First-principles data

We ran transition-state theory on HSE06-D3(BJ)//r2SCAN+rVV10 with a ωB97M-V cluster correction on the etch step (*N)SiF3 + HF(g) → *NH + SiF4(g) (HF breaking the last Si-N back bond; once the site has reacted with 2 HF; the site also has a dative bond to *NH2) on β-Si<sub>3</sub>N<sub>4</sub>(10-10) surface with 4.5 NH<sub>2</sub> groups and 4.5 NH groups per nm² (periodic slab with a lateral area of 1.32 nm²) (remark: r2SCAN+rVV10 missed its lab check on barriers) and found that its log10 of the forward rate per vacant site (s⁻¹) from the gas at a reactant partial pressure of 1 Torr and 250 °C is -2.0, its log10 of the forward rate per vacant site (s⁻¹) from the gas at a reactant partial pressure of 1 Torr and 600 °C is -0.3, its log10(k/s⁻¹) for barrier crossing from the adsorbed state at 25 °C is -7.2, its log10(k/s⁻¹) for barrier crossing from the adsorbed state at 250 °C is 1.2 and its log10(k/s⁻¹) for barrier crossing from the adsorbed state at 600 °C is 5.7. When the etch step (*O)3SiF + HF(g) → (*O)2SiF2 + *OH (HF breaking the Si-O back bond, with a neighbouring group of the surface as the proton's relay) on NH<sub>2</sub>-terminated α-cristobalite SiO<sub>2</sub>(101) at 4.9 NH<sub>2</sub> nm⁻² (periodic slab with a lateral area of 1.63 nm²) is calculated with transition-state theory on HSE06-D3(BJ)//r2SCAN+rVV10 with a ωB97M-V cluster correction (remark: r2SCAN+rVV10 missed its lab check on barriers; the surface is metastable, as it has a lower form), the log10 of the forward rate per vacant site (s⁻¹) from the gas at a reactant partial pressure of 1 Torr and 25 °C is -8.2, the log10 of the forward rate per vacant site (s⁻¹) from the gas at a reactant partial pressure of 1 Torr and 250 °C is -3.8, the log10 of the forward rate per vacant site (s⁻¹) from the gas at a reactant partial pressure of 1 Torr and 600 °C is -1.4, the log10(k/s⁻¹) for barrier crossing from the adsorbed state at 25 °C is -8.1, the log10(k/s⁻¹) for barrier crossing from the adsorbed state at 250 °C is 0.6 and the log10(k/s⁻¹) for barrier crossing from the adsorbed state at 600 °C is 5.3. When the etch step (*Si)SiF3 + Br(g) → *Si• + SiBrF3(g) (Br• breaking the last Si-Si back bond; once the site has reacted with 2 F2) on Si(111) with a full layer of F, one on each top Si atom (lateral cell area of 1.15 nm²) is calculated with transition-state theory on r2SCAN+rVV10 (remark: this method missed its lab check on barriers; an adsorbed atom starts beneath the surface; semilocal DFT tends to lower or remove radicals' barriers; without the halogen atom's spin-orbit coupling), the base-10 logarithm of the forward rate per unoccupied site in s⁻¹, from the gas at 1 Torr, 25 °C is 1.6, the base-10 logarithm of the forward rate per unoccupied site in s⁻¹, from the gas at 1 Torr, 250 °C is 2.6 and the base-10 logarithm of the forward rate per unoccupied site in s⁻¹, from the gas at 1 Torr, 600 °C is 3.2. When the reaction GeH3SiH3(g) → GeH3* + SiH3* (dissociative adsorption) at the two atoms of one dimer (bare Ge and bare Ge) on otherwise H-terminated Ge(001)-(2×1) (2.56 nm² slab cell) is calculated with transition-state theory on rev-vdW-DF2//r2SCAN+rVV10 (remark: r2SCAN+rVV10 missed its lab check on barriers), the log10 of the rate in s⁻¹ per unoccupied site for gas-phase reactant at 1 Torr crossing the barrier at 300 °C is 0.0, the log10 of the rate in s⁻¹ per unoccupied site for gas-phase reactant at 1 Torr crossing the barrier at 400 °C is 0.2, the log10 of the rate in s⁻¹ per unoccupied site for gas-phase reactant at 1 Torr crossing the barrier at 500 °C is 0.3, the log10(k/s⁻¹) from the adsorbed state at 300 °C is 7.3, the log10(k/s⁻¹) from the adsorbed state at 400 °C is 8.1 and the log10(k/s⁻¹) from the adsorbed state at 500 °C is 8.6. When the etch step CH3Cl(g) → CH3 (on 1 Ge) + Cl (on 1 Si) (CH3Cl breaking its C-Cl bond) on bare p(2×2)-reconstructed Si<sub>0.5</sub>Ge<sub>0.5</sub>(100) with buckled dimers (periodic slab with a lateral area of 1.22 nm²) is calculated with transition-state theory on rev-vdW-DF2//r2SCAN+rVV10 (remark: not checked against measurements; one random arrangement of the alloy), the log10 of the forward rate per vacant site (s⁻¹) from the gas at a reactant partial pressure of 1 Torr and 600 °C is 4.4, the log10(k/s⁻¹) for barrier crossing from the adsorbed state at 25 °C is 9.7, the log10(k/s⁻¹) for barrier crossing from the adsorbed state at 250 °C is 10.9 and the log10(k/s⁻¹) for barrier crossing from the adsorbed state at 600 °C is 11.6. When the ligand transfer F* + TaCl5 → Cl* + TaFCl4, which hands Cl to a top Al atom (originally bonded to 3 O and 3 F) on surface-fluorinated α-Al<sub>2</sub>O<sub>3</sub>(0001), 15.3 F nm⁻² (lateral cell area of 1.37 nm²) is calculated with transition-state theory on HSE06-D3(BJ)//r2SCAN+rVV10 (remark: r2SCAN+rVV10 missed its lab check on barriers; a lower path may exist; a surface atom is also pulled from its site; the products lie above the transition state), the base-10 logarithm of the forward rate per unoccupied site in s⁻¹, from the gas at 1 Torr, 150 °C is -21.6, the base-10 logarithm of the forward rate per unoccupied site in s⁻¹, from the gas at 1 Torr, 250 °C is -17.3, the base-10 logarithm of the forward rate per unoccupied site in s⁻¹, from the gas at 1 Torr, 350 °C is -14.3, the log10(k/s⁻¹) from the adsorbed state at 150 °C is -15.5, the log10(k/s⁻¹) from the adsorbed state at 250 °C is -10.1 and the log10(k/s⁻¹) from the adsorbed state at 350 °C is -6.4.